Calculations on an In atom (with a share of the trapped electrons; neighbours O at 2.15, 2.17, 2.23 and 2.23 Å; nearest metal In at 2.78 Å; 4.21 Å from the defect) at interstitial H (charge -1; as a hydroxyl; nearest metals Ga at 2.3 Å, Zn at 2.5 Å, In at 2.6 Å, In at 2.8 Å and Zn at 2.8 Å) in amorphous multicomponent oxide with In, Ga and Zn cations in a mole ratio of 3:1:2 with DFT (r2SCAN) (remark: such values missed their lab check, which had only other elements; a learned potential made the glass; it may ionize in a larger cell; metals trap two of the electrons, and in HSE06 such forms are almost never as stable as charge +1) yield a C_Q(¹¹⁵In) of -225 MHz and a quadrupole asymmetry parameter η of 0.61.
With DFT (r2SCAN), we obtain for germanium incorporated on the silicon sublattice complexed with a vacancy on the carbon sublattice in 4H-SiC (on the hexagonal site of Si and the quasi-cubic site of C, net spin 0 μB at charge 0 and 1 μB at charge -1, in a metastable form at charge -1) (remark: such values missed their lab check) a reorganization energy in charge state 0, from the optimized geometry of charge state -1 of 0.53 eV, a S (q = 0, from the q = -1 geometry) of 14, an accepting-mode phonon energy ħΩ for charge state 0, along the 0/-1 configuration coordinate of 33 meV, a reorganization energy in charge state -1, from the optimized geometry of charge state 0 of 0.49 eV, a S (q = -1, from the q = 0 geometry) of 13 and an accepting-mode phonon energy ħΩ for charge state -1, along the 0/-1 configuration coordinate of 32 meV.
Calculations on the Cl_O defect in amorphous In2O3 (mean over sites) with DD-PBE0 (remark: a learned potential made the glass; not checked against measurements; the sites that gave a value needn't be typical; some of the neutral vacancies are shallow in r2SCAN, and may ionise in a larger cell) yield a Fermi level, counted upwards from the conduction band minimum, at which the ion takes two electrons and parts into a neutral O vacancy and a distant ion (charge +1) of 0.37 eV.
Calculations on the gas-phase ion-pair formation e⁻ + MoCpMe(CO) → MoCpMe⁻ + CO⁺ + e⁻ with CCSD(T)//ωB97X-D3(BJ) (remark: not checked against measurements; some of this molecule's thresholds have a large triples correction; a ground state's spin is unsure) yield a thermodynamic threshold energy at 0 K of 14.85 eV.
With hybrid DFT (HSE06), we obtain for cadmium incorporated on the carbon sublattice in Si2CN4 (Aea2, #41) a no-phonon line energy for electron trapping by the defect in charge state +1 of 4.20 eV, a relaxation energy for electron capture in charge state +1 of 2.04 eV, a PL peak position for radiative electron capture by the +1 charge state of 2.15 eV and a PL band width W(300 K) for electron capture by the +1 state of 0.84 eV.
With harmonic transition-state theory on RPBE//rev-vdW-DF2, we obtain for SiCl2* → SiCl* + Cl* on Si-terminated Mo3Si(110) with 4.4 Cl nm⁻² preadsorbed (1.35 nm² cell) a log10 kf(200 °C) in s⁻¹ of 7.0, a log10 kf(300 °C) in s⁻¹ of 8.1, a log10 kf(400 °C) in s⁻¹ of 8.8 and a lg(k_rev/s⁻¹) at 300 °C, site-normalised, unit coverages of 6.9.
With HSE06 on r2SCAN geometries, we obtain for F-43m 3C-SiC with Mg impurities filling 6.25% of the Si sites (N_Mg = 3.0×10²¹ cm⁻³) (periodic array of neutral dopants, at the undoped r2SCAN lattice, no spin-orbit coupling) (remark: not checked against measurements; unreliable, as the coarse k-mesh may polarize the carriers falsely; its carriers are neither clearly free nor bound) a conduction band edge spin splitting (minority minus majority) of 0.015 eV.
With r2SCAN with semicore states, we obtain for an O atom (bonded to 2 In and 2 Zn at 1.95 to 2.26 Å) in amorphous In-Ga-Zn oxide (In:Ga:Zn = 2:1:3) (defect-free, quenched sample 3) (remark: such values missed their lab check; a learned potential made the glass) a ¹⁷O quadrupole coupling constant (C_Q) of -2.60 MHz.
With BEEF-vdW on rev-vdW-DF2 geometries, we obtain for an ordered monolayer of the carboxylic acid C13H23F3O2 (R-COOH → RCOO* + ½ H2, R = 12,12,12-trifluorododecyl) on bare Ag(111) (remark: this kind of calculation missed its lab check) a most stable coverage by energy per molecule (among 3.47, 3.97 and 4.63) of 3.97 molecules/nm².
Calculations on the band of the O-H stretch of OH bonded to two Zr (4 modes per cell) at the reacting site before the step O-H* + HfCl4 → O-HfCl3* + HCl on hydroxylated monoclinic ZrO2(001), with 7.5 bridging OH per nm² (1.1 nm² cell) with DFT (PBEsol) yield an avg. bond length (stretching bonds) of 0.972 angstrom.
Calculations on a single hydrogen adatom on a bare TiC(100) surface with r2SCAN+rVV10 (remark: not checked against measurements) yield an adsorption energy relative to the free atom (negative = bound) of -2.872 eV.
Calculations on the reaction GaCl3(g) → GaCl2* + Cl* (dissociative adsorption; GaCl2 goes to the Sb atom and Cl to the Al atom) at two bonded surface atoms (bare Al and bare Sb) on AlSb(110) surface without adsorbates (1.61 nm² cell) with transition-state theory on r2SCAN+rVV10 (remark: this method missed its lab check on barriers; the saddle may be that of another motion) yield a log10(k/s⁻¹) from the adsorbed state at 400 °C of 8.8, a log10(k/s⁻¹) from the adsorbed state at 550 °C of 9.6 and a log10(k/s⁻¹) from the adsorbed state at 700 °C of 10.2.
With HSE06 on r2SCAN geometries, we obtain for an O atom (neighbours In at 2.17 Å (which has 5 O), In at 2.18 Å (4 O), In at 2.26 Å (6 O), In at 2.30 Å (6 O); 3.77 Å from the defect) at an O vacancy (charge 0; the missing O was bonded to 2 In and 1 Zn; nearest metals In at 1.5 Å, In at 1.9 Å, Zn at 2.1 Å, Zn at 3.6 Å and In at 3.6 Å) in a-InZnO (In:Zn = 2:1) (remark: such values missed their lab check; a learned potential made the glass; includes a lasting rearrangement of the glass) a ¹⁷O quadrupole coupling constant (C_Q) of -1.53 MHz and a quadrupole asymmetry parameter η of 0.39.
Calculations on beryllium incorporated on the aluminum sublattice complexed with germanium incorporated on the aluminum sublattice in AlN (charge +1, spin 1/2, about C1 symmetry, nucleus: Ge with 4 N at 1.87 to 1.88 Å, part of the defect, 3.75 Å from the atom with the most spin) with DD-PBE0 on HSE06 geometries (remark: the isotropic part lacks core polarization) yield an isotropic ⁷³Ge hyperfine constant of 0.50 MHz and an anisotropic ⁷³Ge hyperfine coupling constant b (A∥ = a + 2b) of -0.06 MHz.
With rev-vdW-DF2, we obtain for the band of the C-C stretch of CH bonded to two C and Ru (mixed with the bend of CH bonded to two C and Ru; the highest in wavenumber of 4 such; 4 modes per cell) at the reacting site after the step RuCp2 → C10H9Ru* + H* (RuCp2 dissociates at a C-H bond of a ring) on bare Ru(0001) (1.0 nm² cell) (remark: such values missed their lab check in r2SCAN+rVV10; the product may have lower forms) an ω_harm (intensity-weighted mean) of 1351 cm-1.
With HSE06-D3(BJ)//r2SCAN+rVV10 with a ωB97M-V cluster correction, we obtain for the reaction N-H* + SiH2(NEt2)2 → N-SiH2(NEt2)* + HNEt2 (first ligand exchange) on Si(100)-2×1 surface with one NH2 and one H per dimer and all NH2 groups aligned on one side of the row (1.18 nm² cell) (remark: not checked against measurements; the by-product is still bonded) a reaction energy ΔE from non-interacting reactants to adsorbed products, desorption not included of -0.16 eV and a ΔE_des (gaseous product) of 0.31 eV.
With r2SCAN+rVV10, we obtain for a shorted FeCAP made of (001)-oriented Pca21 Hf0.5Zr0.5O2 and (100)-oriented, oxygen-terminated IrO2 electrodes (8 cation planes thick, ordered alloy, rutile IrO2 strained to fit the film, abrupt single-domain model, polarization counted from cubic fluorite, with 1/2 O added and 1/2 H added for each outermost cation at its top interface, polarized away from the top interface, at the interface that the polarization points toward) (remark: not checked against measurements; the film reconstructed here) a 2D density of Zr(film)···Ir(electrode) close contacts of 7.6 per nm², a minimum Zr(film)–Ir(electrode) interatomic distance d_min of 2.96 angstrom and a mean contact distance d(Zr_film–Ir_electrode) of 3.26 angstrom.
With DFT (PBEsol), we obtain for the band of the antisymmetric N-H stretch of weakly hydrogen-bonded NH2 bonded to Si (2 modes per cell) at the reacting site after the step N-H* + HfCl4 → N-HfCl3* + HCl on α-cristobalite SiO2(101) with 4.9 NH2 per nm² (1.6 nm² cell) (remark: such values missed their lab check in r2SCAN+rVV10; one of several forms of this termination; the product may have lower forms) an ω_harm (intensity-weighted mean) of 3498 cm-1.
With detailed balance with unit sticking on RPBE//rev-vdW-DF2, we obtain for Al(CH3CH(CH2)CH3)Cl2 adsorbed at the Al/Ru-terminated (110) face of RuAl (remark: the same calculation in rev-vdW-DF2 missed its lab check on binding energies) a log10 of the thermal desorption rate constant k_des in s⁻¹ at 200 °C of 8.5, a log10 of the thermal desorption rate constant k_des in s⁻¹ at 300 °C of 10.2 and a log10 of the thermal desorption rate constant k_des in s⁻¹ at 400 °C of 11.4.
With LC-ωPBE-D3(BJ)/SMD//B3LYP-D4, we obtain for the aqueous cleavage of the In-N bond of In(OH)2(H2O)-NHIn(OH)2(H2O) (a cluster model of InN) by H2O2 (keeping its O-O bond) (3 further explicit waters, etchant at 1 mol/L, a path on which the metal first binds the new group) (remark: this method missed its lab check; the change with temperature is unreliable; the metal has fewer neighbors than in many solids, so may react far more easily than its film; the metal may hold too few waters; ωB97M-V's barriers on metals are below measured ones; forms with a further bridge, which can be much lower, were left out) a log10 of the Eyring rate constant per bond (s⁻¹) at 80 °C and 1 M etchant of 3.4.
Calculations on gaseous Nb(OEt)2 (name: diethoxoniobium) with G0W0@ωB97X-D3(BJ)//ωB97X-D3(BJ) (remark: not checked against measurements) yield a binding energy of occupied level 1, counted from the highest, with levels of like energy grouped of 6.9 eV, a binding energy of occupied level 2, counted from the highest, with levels of like energy grouped of 7.1 eV, a binding energy of occupied level 3, counted from the highest, with levels of like energy grouped of 10.3 eV, a binding energy of occupied level 4, counted from the highest, with levels of like energy grouped of 11.0 eV, a binding energy of occupied level 5, counted from the highest, with levels of like energy grouped of 13.3 eV and a binding energy of occupied level 6, counted from the highest, with levels of like energy grouped of 13.3 eV.
Calculations on ferroelectric orthorhombic HfO2 (space group Pca21) with 1.56% of the anion sites occupied by N and 1.56% by H (stress-free, Hf32O62NH cell, single domain, axis 1 the long one and 3 along the polarization as counted from fluorite) with DFT (r2SCAN) (remark: not checked against measurements) yield an elastic tensor component C44 of 94 GPa, an elastic tensor component C55 of 93 GPa and an elastic tensor component C66 of 133 GPa.
With DFT (PBEsol), we obtain for Co at the coincidence-site interface joining Rh(111) to TiN(001) (one solute atom per 1.00 nm², matched at 16:11 surface cells, rotated by 4.3°, TiN strained by 2.4% and -0.8%) (remark: not checked against measurements; an idealized interface, with no sites tried inside the TiN) a minimum segregation energy over all sites, relative to a substitutional site in bulk Rh (negative if bound) of -0.16 eV.
With r2SCAN+rVV10, we obtain for Ge-alloyed polar Pca2₁ Hf0.25Zr0.75O2 with Ge on 3.12% of cation sites (stress-free, one quasi-random Zr24Hf7GeO64 cell, uniform polarization reversal through the tetragonal structure) an average volume per cation in the transition-state structure of 33.80 Å³ and a calculated band gap (at the transition state) of 4.67 eV.
Calculations on the reaction NH2* + H2O2 → OOH* + NH3 (surface group's replacement) on amorphous Si3N4 with 4.3 NH2 and 4.3 NH per nm² (1.16 nm² cell) with r2SCAN+rVV10 (remark: its edge-sharing tetrahedra may be unusually reactive; one patch of a glass that a learned potential made) yield a vacuum-aligned highest occupied eigenvalue of the slab in the final state without any gas-phase product of -4.89 eV, an energy of the slab's lowest unoccupied state relative to the vacuum level after reaction and removal of any gas-phase product of -0.99 eV and a reaction-induced change in the cell's outward surface dipole, with any gaseous byproduct removed, relative to the surface before the step of -0.26 e Å.
Calculations on a substitutional nickel dopant in Ge (neutral, 1e20 defects/cm³) with PBEsol (partly with r2SCAN force constants) + T-matrix and Boltzmann transport (remark: the same calculation in r2SCAN missed its lab check; rough, as its electronic state depends on the k-points; the host's gap nearly or wholly closes in this functional; rough, as an atom is too loosely held to be harmonic; the force constants are rough) yield a mean defect-induced phonon scattering rate at 0.5 THz of 19 ns⁻¹, a mean defect-induced phonon scattering rate at 1 THz of 60 ns⁻¹, a mean defect-induced phonon scattering rate at 1.5 THz of 27 ns⁻¹, a mean defect-induced phonon scattering rate at 2 THz of 62 ns⁻¹, a mean defect-induced phonon scattering rate at 3 THz of 75 ns⁻¹ and a mean defect-induced phonon scattering rate at 4 THz of 11 ns⁻¹.
With DFT (r2SCAN), we obtain for a Ga atom (bonded to 4 O; 2.42 Å from the defect) at an O vacancy with two H 3.4 and 5.8 Å away (charge +2; as one H on metal and a hydroxyl; the missing O was bonded to 2 Ga and 1 Zn; the metals nearest to the vacant site are Ga at 1.7 Å, Ga at 2.0 Å, Zn at 2.2 Å, Ga at 3.3 Å and Zn at 3.4 Å) in a-GaZnO (Ga:Zn = 2:1) (remark: not checked against measurements; a learned potential made the glass; includes a lasting rearrangement of the glass; without the cell's charged background, about 0.2 eV higher per unit of positive charge; with the core hole its sign may differ) an initial-state contribution to the Ga 1s binding energy shift from the average over Ga atoms in the defect-free film of 0.02 eV and a Ga 1s BE shift (initial state only, same atom, defective minus pristine) of 0.06 eV.
Calculations on a Zn atom (with a share of the trapped electrons; neighbours O at 1.93, 2.13 and 2.21 Å; nearest metal Ga at 2.39 Å; 1.84 Å from the defect) at an O vacancy (charge 0; the missing O was bonded to 2 Ga and 1 Zn; nearest metals Ga at 1.4 Å, Zn at 1.8 Å, Ga at 2.0 Å, Zn at 3.1 Å and Zn at 3.2 Å) in a-GaZnO (Ga:Zn = 1:1) with HSE06 ΔSCF on r2SCAN geometries (remark: not checked against measurements; a learned potential made the glass) yield a Zn 2p BE shift vs. mean Zn BE of the defect-free film of 0.00 eV.
With rev-vdW-DF2//r2SCAN+rVV10, we obtain for the ligand transfer F* + NbCl5 → Cl* + NbFCl4, which hands Cl to a top Hf atom (originally bonded to 5 F and 3 O) on fluorinated m-HfO2(-111) with 18.3 F/nm² (1.31 nm² cell) (remark: not checked against measurements; the product has a lower form; the starting site has a lower form; the surface is metastable, as it has a lower form) a ΔEr from the lowest-energy bound state found to the separated products of 1.37 eV.
With RPBE ΔSCF on r2SCAN+rVV10 geometries, we obtain for a C atom (bonded to H, 2 C and Pt; one of 3 alike) of intact adsorbed Pt(MeCp)Me3 on Ir(111), with a quarter layer of O in fcc hollows (2×2) (coverage 0.98 per nm²) (remark: not checked against measurements) a core-level C 1s binding-energy shift (relative to C bonded to H, 2 C and Pt in gaseous Pt(MeCp)Me3, a mean over 3 such atoms, after adding the adsorbate-free surface's work function) of -0.03 eV.
With PBEsol on r2SCAN geometries, we obtain for Nb on Hf's site in amorphous Hf41Si11N48 (mean over sites) (remark: not checked against measurements; a learned potential made the glass; sites were chosen for an easy hop of the host's atom) a binding energy with an adjacent hafnium vacancy, positive when binding is favorable of -0.23 eV.
Calculations on an ordered monolayer of the thiol C6HF5S (R-SH → RS* + H*, R = pentafluorophenyl, H* on a surface anion) on bare w-ZnO(10-10) (3.98 molecules per nm², 2 per cell) with rev-vdW-DF2 (remark: this kind of calculation missed its lab check; such changes were mostly too negative) yield a WF shift vs. uncoated substrate (flat-band vacuum-level step) of 0.87 eV.